compound; symmetry; system; method; net magnetic moment [μB/atom]
orthorhombic Ru5Ga3; Cmmm; at the lattice parameters of Ni5Ga3; PBE; 0.08
MnCo2Ni; Pmm2; -; LDA; 1.19